First-principles data

[r2SCAN] HfNbN [P3m1]: DOS(EF) = 0.22 per eV per atom